Simulation summary

* an adlayer of CH3O on Si-terminated hexagonal MoSi2(10-11), 1.07 nm² cell: rev-vdW-DF2 (remark: not checked against measurements; the surface itself rearranges) ΔE<sub>f</sub> per adsorbate at θ = 5.6 nm⁻² (ref. CH<sub>4</sub>(g), H<sub>2</sub>O(g), H<sub>2</sub>(g)) -0.03 eV, ΔE<sub>f</sub> per adsorbate at θ = 6.6 nm⁻² (ref. CH<sub>4</sub>(g), H<sub>2</sub>O(g), H<sub>2</sub>(g)) 0.04 eV, ΔE<sub>f</sub> per adsorbate at θ = 8.4 nm⁻² (ref. CH<sub>4</sub>(g), H<sub>2</sub>O(g), H<sub>2</sub>(g)) 0.13 eV
* CN-covered Ru(10-15), 1.35 nm² cell: optB88-vdW//rev-vdW-DF2 (remark: lies above a mixture of thinner and denser layers in rev-vdW-DF2) ΔE<sub>f</sub> per adsorbate at θ = 10.3 nm⁻² (ref. CH<sub>4</sub>(g), NH<sub>3</sub>(g), H<sub>2</sub>(g)) 2.03 eV
* NH on Al-terminated theta-CuAl<sub>2</sub>(001), 1.46 nm² cell: optB88-vdW//rev-vdW-DF2 (remark: not checked against measurements; the surface itself rearranges; at best metastable in rev-vdW-DF2; lies above a mixture of thinner and denser layers in rev-vdW-DF2) average formation energy per adsorbed species at 12.3 per square nanometre, relative to NH<sub>3</sub> and H<sub>2</sub> in the gas phase -1.09 eV
* adlayer of Cp on Si-terminated HfSi(210) (axes b < c < a), 2.14 nm² cell: rev-vdW-DF2 (remark: not checked against measurements; at best metastable in rev-vdW-DF2; a forced packing, past saturation; lies above a mixture of thinner and denser layers in rev-vdW-DF2) average formation energy per adsorbed species at 4.2 per square nanometre, relative to CH<sub>4</sub> and H<sub>2</sub> in the gas phase 5.21 eV
* an adlayer of SiCl on Mo(110), 1.12 nm² cell: r²SCAN+rVV10//rev-vdW-DF2 ΔE<sub>f</sub> per adsorbate at θ = 3.6 nm⁻² (ref. SiH<sub>4</sub>(g), HCl(g), H<sub>2</sub>(g)) -2.66 eV, ΔE<sub>f</sub> per adsorbate at θ = 5.3 nm⁻² (ref. SiH<sub>4</sub>(g), HCl(g), H<sub>2</sub>(g)) -2.64 eV, ΔE<sub>f</sub> per adsorbate at θ = 7.1 nm⁻² (ref. SiH<sub>4</sub>(g), HCl(g), H<sub>2</sub>(g)) -2.62 eV, ΔE<sub>f</sub> per adsorbate at θ = 8.9 nm⁻² (ref. SiH<sub>4</sub>(g), HCl(g), H<sub>2</sub>(g)) -2.41 eV, ΔE<sub>f</sub> per adsorbate at θ = 10.7 nm⁻² (ref. SiH<sub>4</sub>(g), HCl(g), H<sub>2</sub>(g)) -2.25 eV
* an adlayer of atomic O on Hf/N-terminated HfN(100), 1.03 nm² cell: rev-vdW-DF2 (remark: not checked against measurements; the surface itself rearranges; the program warned about an electronic state) E<sub>f</sub> per adsorbate at 3.9 nm⁻² (average, referenced to O<sub>2</sub>(g)) -3.75 eV
* an adlayer of RhCp on Rh(211), 1.78 nm² cell: optB88-vdW//rev-vdW-DF2 (remark: not checked against measurements; a forced packing, past saturation) E<sub>f</sub> per adsorbate at 5.1 nm⁻² (average, referenced to Rh(s), CH<sub>4</sub>(g) and H<sub>2</sub>(g)) 5.33 eV
* adlayer of atomic Si on Si/Ti-terminated C54-TiSi2(131) (axes a < b < c), 1.11 nm² cell: optB88-vdW//rev-vdW-DF2 (remark: not checked against measurements) average formation energy per adsorbed species at 0.9 per square nanometre, relative to SiH<sub>4</sub> and H<sub>2</sub> in the gas phase -0.71 eV, average formation energy per adsorbed species at 2.7 per square nanometre, relative to SiH<sub>4</sub> and H<sub>2</sub> in the gas phase -0.66 eV, average formation energy per adsorbed species at 8.1 per square nanometre, relative to SiH<sub>4</sub> and H<sub>2</sub> in the gas phase -0.29 eV, average formation energy per adsorbed species at 10.9 per square nanometre, relative to SiH<sub>4</sub> and H<sub>2</sub> in the gas phase -0.26 eV, average formation energy per adsorbed species at 13.6 per square nanometre, relative to SiH<sub>4</sub> and H<sub>2</sub> in the gas phase -0.24 eV, average formation energy per adsorbed species at 16.3 per square nanometre, relative to SiH<sub>4</sub> and H<sub>2</sub> in the gas phase -0.11 eV
* adlayer of CuCp on Cu(111), 0.9 nm² cell: RPBE//rev-vdW-DF2 (remark: not checked against measurements) E<sub>f</sub> per adsorbate at 1.1 nm⁻² (average, referenced to Cu(s), CH<sub>4</sub>(g) and H<sub>2</sub>(g)) 6.90 eV, E<sub>f</sub> per adsorbate at 3.3 nm⁻² (average, referenced to Cu(s), CH<sub>4</sub>(g) and H<sub>2</sub>(g)) 7.30 eV, E<sub>f</sub> per adsorbate at 4.4 nm⁻² (average, referenced to Cu(s), CH<sub>4</sub>(g) and H<sub>2</sub>(g)) 7.61 eV
* CH<sub>3</sub>O-covered Ni(111), 0.85 nm² cell: rev-vdW-DF2 (remark: not checked against measurements; the surface itself rearranges; at best metastable in rev-vdW-DF2; a forced packing, past saturation) ΔE<sub>f</sub> per adsorbate at θ = 11.8 nm⁻² (ref. CH<sub>4</sub>(g), H<sub>2</sub>O(g), H<sub>2</sub>(g)) 1.60 eV
* Cp adlayer on silicon-terminated NiSi<sub>2</sub>(111), 1.54 nm² cell: optB88-vdW//rev-vdW-DF2 (remark: not checked against measurements; at best metastable in rev-vdW-DF2; a forced packing, past saturation) average formation energy per adsorbed species at 6.5 per square nanometre, relative to CH<sub>4</sub> and H<sub>2</sub> in the gas phase 6.47 eV
* N/NiAl(110) adlayer system with atomic N on the mixed Al/Ni termination, 0.94 nm² cell: optB88-vdW//rev-vdW-DF2 (remark: not checked against measurements; lies above a mixture of thinner and denser layers in rev-vdW-DF2) E<sub>f</sub> per adsorbate at 4.3 nm⁻² (average, referenced to N<sub>2</sub>(g)) -0.16 eV
* overlayer of SiCl on Si-terminated NbSi<sub>2</sub>(10-12), 1.53 nm² cell: optB88-vdW//rev-vdW-DF2 (remark: not checked against measurements; the surface itself rearranges; at best metastable in rev-vdW-DF2) ΔE<sub>f</sub> per adsorbate at θ = 11.1 nm⁻² (ref. SiH<sub>4</sub>(g), HCl(g), H<sub>2</sub>(g)) -0.87 eV
* an adlayer of NH on Al-terminated Al3Ta(110), 1.4 nm² cell: optB88-vdW//rev-vdW-DF2 (remark: not checked against measurements; the surface itself rearranges) average formation energy per adsorbed species at 10.8 per square nanometre, relative to NH<sub>3</sub> and H<sub>2</sub> in the gas phase -0.81 eV, average formation energy per adsorbed species at 12.9 per square nanometre, relative to NH<sub>3</sub> and H<sub>2</sub> in the gas phase -0.74 eV, average formation energy per adsorbed species at 15.1 per square nanometre, relative to NH<sub>3</sub> and H<sub>2</sub> in the gas phase -0.70 eV
* N(CH<sub>3</sub>)<sub>2</sub> adsorbed on Al-terminated γ-TiAl(110), 1.37 nm² cell: rev-vdW-DF2 (remark: not checked against measurements) ΔE<sub>f</sub> per adsorbate at θ = 0.7 nm⁻² (ref. CH<sub>4</sub>(g), NH<sub>3</sub>(g), H<sub>2</sub>(g)) 0.91 eV, ΔE<sub>f</sub> per adsorbate at θ = 1.5 nm⁻² (ref. CH<sub>4</sub>(g), NH<sub>3</sub>(g), H<sub>2</sub>(g)) 0.93 eV, ΔE<sub>f</sub> per adsorbate at θ = 2.2 nm⁻² (ref. CH<sub>4</sub>(g), NH<sub>3</sub>(g), H<sub>2</sub>(g)) 0.99 eV, ΔE<sub>f</sub> per adsorbate at θ = 2.9 nm⁻² (ref. CH<sub>4</sub>(g), NH<sub>3</sub>(g), H<sub>2</sub>(g)) 1.03 eV, ΔE<sub>f</sub> per adsorbate at θ = 3.7 nm⁻² (ref. CH<sub>4</sub>(g), NH<sub>3</sub>(g), H<sub>2</sub>(g)) 1.11 eV, ΔE<sub>f</sub> per adsorbate at θ = 4.4 nm⁻² (ref. CH<sub>4</sub>(g), NH<sub>3</sub>(g), H<sub>2</sub>(g)) 1.19 eV
* overlayer of NH<sub>2</sub> species on the NiSi(010) slab terminated by both Ni and Si atoms (bulk axes b < a < c), 1.16 nm² cell: rev-vdW-DF2 (remark: not checked against measurements; the surface itself rearranges) average formation energy per adsorbed species at 12.1 per square nanometre, relative to NH<sub>3</sub> and H<sub>2</sub> in the gas phase -0.40 eV